First-principles data

compound  space group  system  measured  method  remark  result
HfVO$_{4}$  P-42$_{1}$m  -  -  mBEEF  -  formation energy from the elements -3.17 eV atom⁻¹
Al$_{3}$In$_{3}$P$_{2}$N$_{3}$Sb  Pmm2  -0.5% biaxial strain in the (100) plane  -  PBEsol  -  density of states within about 0.4 eV of the Fermi energy 0.256 states/eV per atom; E(ε) − E(0) 0.506 meV/atom; average in-plane stress (tensile positive) -0.622 GPa
AgCu$_{2}$Sn$_{4}$  R-3m  -  -  PBEsol  -  mean atomic volume 20.9 A^3/atom
Ti$_{2}$NiAl$_{3}$  R-3m  -  -  r2SCAN  -  mean atomic volume 14.7 A^3/atom
Ru$_{4}$Pd$_{4}$Ni  I4/mmm  -  -  r2SCAN  -  density of states within about 0.2 eV of the Fermi energy 1.427 states/eV per atom
CO$_{2}$ (carbon dioxide)  Pa-3  -  bulk modulus 6.35 GPa (150 K, adiabatic)  vdW-DF-cx  -  compression modulus 11 GPa
Au$_{8}$Zn$_{2}$Tl  C2/m  -  -  PBEsol  -  density of states within about 0.4 eV of the Fermi energy 0.276 states/eV per atom
RhSnTe  P2$_{1}$/c  at 1 GPa  -  M05-2X  -  computed band gap E$_{g}$ 2.72 eV
LuCuO$_{2}$  R-3m  -2.4% uniaxial strain along [1-100], other dimensions held  -  HSE06  -  mean nearest-neighbour (NN) spacing 1.920 Å; min. Cu–1NN distance 1.821 Å; first-shell Cu bond distance (max.) 1.821 Å
4H-germanium  -  +3% uniaxial strain along [0001]  -  LDA  -  E(ε) − E(0) 8.761 meV/atom; uniaxial stress (+ tensile, − compressive) 4.142 GPa
C$_{10}$H$_{24}$Cu$_{2}$N$_{4}$O$_{8}$  P-1  -  -  HSE06+D3(BJ)  not the ground state  computed band gap E$_{g}$ 3.36 eV
Ta2WGe2  P4/mbm  -3% biaxial strain in the (001) plane  -  r2SCAN  -  lattice parameter along the a axis 6.484 Å; c 3.720 Å; ρ$_{calc}$ 14.67 g/cc; mean nearest-neighbour (NN) spacing 2.542 Å; min. W–1NN distance 2.520 Å; first-shell W bond distance (max.) 2.520 Å
Sc$_{2}$Pd$_{2}$Ge$_{3}$  Cmcm  -  -  PET-OMat-S (machine-learned potential)  -  formation energy from the elements -0.73 eV atom⁻¹
Ni$_{2}$In$_{3}$Bi  Fmm2  -  -  HSE06  -  formation energy from the elements -0.11 eV atom⁻¹
Sr$_{3}$Hg$_{2}$Sn$_{2}$  Immm  -  -  PET-MAD-S 1.6 (machine-learned potential)  -  formation energy from the elements -0.65 eV atom⁻¹
FeTi$_{2}$Si$_{2}$  C2/m  -3% biaxial strain in the (001) plane  -  r2SCAN  -  589 nm reflectivity 53.86 %; refractive index at 589 nm 3.352; refractive index at 193 nm 2.026; Im(ñ) at 193 nm 2.073
Zn$_{3}$Mn$_{3}$Se$_{2}$Te$_{4}$  P3m1  -  -  SevenNet-0 (machine-learned potential)  -  G$_{Hill}$ 11.92 GPa; E$_{Hill}$ 32.75 GPa; single-crystal elastic constant C11 57.82 GPa; single-crystal elastic constant C12 34.19 GPa; single-crystal elastic constant C13 33.70 GPa; single-crystal elastic constant C33 73.64 GPa
Zr$_{2}$CrAg  P4/mmm  +2% biaxial strain in the (001) plane  -  vdW-DF-cx  -  computed band gap E$_{g}$ 0.00 eV
InAl$_{2}$C  R-3m  -  -  HISS  -  density of states within about 0.2 eV of the Fermi energy 0.098 states/eV per atom
C$_{8}$H$_{20}$AsLiO$_{4}$  C2/c  at 9 GPa  -  HSE06+D3(BJ)  -  highest spin magnetic moment among all atomic sites 0.770 Bohr magnetons
M-type lutetium tantalate  C2/c  +2% biaxial strain in the (100) plane  -  r2SCAN  -  hole effective mass (harmonic mean over directions) 1.717 m0; E(ε) − E(0) 8.817 meV/atom; average in-plane stress (tensile positive) 6.193 GPa
Y$_{2}$MnS$_{4}$  Fd-3m  +2% uniaxial strain along [001]  -  HSE06  -  magnetic moment per atom 0.71 μB/atom
BiF$_{3}$ (bismuth trifluoride)  Cmcm  -  BiF3 (cubic, Fm-3m): refractive index 1.74 (at 589 nm)  GW (G0W0@HSE06)  -  threshold energy for strong absorption (10 per micrometer) 8.027 eV; 589 nm reflectivity 7.326 %; refractive index at 589 nm 1.742; Im(ñ) at 589 nm 0.000; refractive index at 193 nm 2.012; Im(ñ) at 193 nm 0.000
YAB (YAl$_{3}$B$_{4}$O$_{12}$)  -  at 4 GPa  YAl3B4O12 (R32) at ambient pressure: a = 9.287, c = 7.243 Å (X-ray powder diffraction), density 3.7 g/cm³  HSE06  -  lattice parameter along the a axis 9.234 Å; c 7.150 Å; ρ$_{calc}$ 3.822 g/cc; mean nearest-neighbour (NN) spacing 1.486 Å; min. B–1NN distance 1.361 Å; first-shell B bond distance (max.) 1.375 Å